When Mg(EtCp)2 adsorbed on hydroxylated α-Al2O3(0001), with 15.3 bridging OH per nm² (coverage 0.73 per nm², intact) is calculated with r2SCAN+rVV10 (remark: not checked against measurements; partly dissociated, with a bond stretched by over 18%), the ΔE_ads (negative means binding) is -1.22 eV.
When MoO2Cl2/Si(111):CH3, with each top-layer Si bonded to a single CH3 (associative (non-dissociative) adsorption at 0.87 nm⁻²) is calculated with RPBE-D3//r2SCAN+rVV10 (remark: not checked against measurements; the gap nearly closes, so it's sensitive to the cell and method), the ΔE_ads (negative means binding) is -0.37 eV.